First-principles data

B_Si (site 4 of 5) in 15R-SiC (substitution level 1/20) was studied in MACE-MPA-0 (machine-learned potential), where its ΔE_sub equals 1.58 eV.
Co_In (next to 1 Ga and 3 Se) in In2Ga2SSe3 [P3m1] (substitution level 1/8) was studied in PBE (remark: doubtful: it includes the strain energy of another functional's geometry), where its ΔE_sub equals 1.71 eV.
Ga_Hg in MgHgS2 [R3m] (biaxial ε∥ = +1.5% in (0001) ({111} in cubic indices), 1/7 substitution) was studied in PBEsol (remark: doubtful), where its ΔE_sub equals -0.57 eV.
Si_As in rock-salt AlAs (substitution level 1/27) was studied in SevenNet-l3i5 (machine-learned potential), where its ΔE_sub equals 1.23 eV.
Ca substituting for Cd in Sc2CdS4 [I41/amd] (1 in 4) was studied in MACE-MPA-0 (machine-learned potential), where its ΔE_sub equals -2.46 eV.
Within LDA, Al_Cu in Sn3CuO4 [P4mm] (substitution level 1/4) (remark: doubtful: it includes the strain energy of another functional's geometry) is found to have a ΔE_sub of -3.93 eV.
Within PET-OMAD-S (machine-learned potential), Pb substituting for Sb (site 2 of 4) in Sb4S3Te3 [P1] (1 in 12) is found to have a ΔE_sub of -0.48 eV.
Pt_Ni (next to 3 Co, 8 Fe and 1 Ni) in Fe2CoNi [Pmm2] (substitution level 1/6) was studied in PET-OMat-S (machine-learned potential), where its ΔE_sub equals -0.29 eV.
Within r2SCAN+rVV10, Se_S (site 2 of 4) in HfSnS4 [P3m1] (substitution level 1/16) (remark: doubtful: it includes the strain energy of another functional's geometry) is found to have a ΔE_sub of 0.28 eV.
Bi_Sn in SnSi3Ge4 [P3m1] (substitution level 1/4) was studied in r²SCAN (remark: doubtful: it includes the strain energy of another functional's geometry), where its ΔE_sub equals 1.06 eV.
Cd_Al in InAlP2 [P-4m2] (substitution level 1/8) was studied in PBE (remark: doubtful), where its ΔE_sub equals 1.76 eV.
Sr_Ca in CaB6 [Pm-3m] (substitution level 1/8) was studied in MACE-MPA-0 (machine-learned potential), where its ΔE_sub equals -0.31 eV.